Compound; Symmetry; Functional; Remark; ΔE_mix vs. R-3m Mg2Pt3Si and R-3m Zn2Pt3Si [meV/atom]
Mg1 Pt6 Si2 Zn3; R3m; PET-OMAD-S (machine-learned potential); doubtful: the cell and its end members may not have kept one structure; -7.279